{"compound": "HfZrNbS₆", "space_group": "Cm", "system": "phosphorus at the sulfur position (P_S) (next to 1 Nb and 2 Zr), P doping level: 5.56%", "method": "PBE+D3(BJ)", "cell length a [angstrom]": 12.89, "lattice parameter b [angstrom]": 3.508, "cell parameter along the c axis [angstrom]": 8.355, "⟨d⟩ from the doped site to its 3 NNs [angstrom]": 2.524, "ΔV/V (per-atom volumes) [%]": -0.093}